At the HISS level, interstitial H near the interface of pseudomorphic Si0.75Ge0.25 on Si(001) (8.3 Å into the Si0.75Ge0.25 from interface 1, bonded to 2 Si at charge +1, bonded to 1 Si at charge -1) (remark: one site in one model; shallow levels aren't counted) shows a thermodynamically stable charge state for EF at the Si0.75Ge0.25 valence band maximum of 1 e and a stable charge state for the Fermi level at the Si0.75Ge0.25 conduction band minimum of -1 e.